Formula  Space group  Case  Theory  Remark  Result
ordered Hg$_{0.4}$Zn$_{0.6}$S  R3m, no. 160  -  DFT-PBEsol  -  Debye temperature derived from elastic moduli 244.4 K
ordered Ga$_{0.75}$Al$_{0.25}$N  R3m, no. 160  -  MACE-MPA-0 (machine-learned potential)  -  mean atomic volume 11.4 Å³/atom
Ga$_{3}$Al$_{2}$AsSb$_{4}$  Imm2, no. 44  -  hybrid DFT (HSE06)  -  calculated VBM–CBM gap 1.00 eV
AuZn$_{2}$AlTe$_{4}$  I$\bar{4}$2m, no. 121  -  rev-vdW-DF2  doubtful: the pseudopotential, basis or grid may have caused an error  min. optical phonon freq. at Γ (imag. as negative) -83.12 cm^-1
In$_{6}$P$_{3}$As$_{2}$Sb  Pmm2, no. 25  -  PET-MAD-S 1.6 (machine-learned potential)  -  mean atomic volume 28.0 Å³/atom
HfNbFe  Imma, no. 74  -  hybrid DFT (HSE06)  -  enthalpy of formation 0.30 eV atom⁻¹
Rb2NbSeCl5  I4mm  at 6 GPa  DFT-PBEsol  -  min. optical phonon freq. at Γ (imag. as negative) 49.92 cm^-1
ZnHfO$_{3}$  R$\bar{3}$, no. 148  -  DFT (r2SCAN)  without LO-TO splitting  top zone-centre optical mode 670 cm^-1